Task: estimate the r²SCAN result for Sn at the Σ5 (210)[001] symmetric tilt grain boundary in fcc Rh (substituting for Rh 1.1 Å from the boundary plane, one solute atom per 0.81 nm²) (remark: this method missed its lab check).
Answer: solute binding energy relative to a substitutional site in bulk Rh, negative if bound -0.44 eV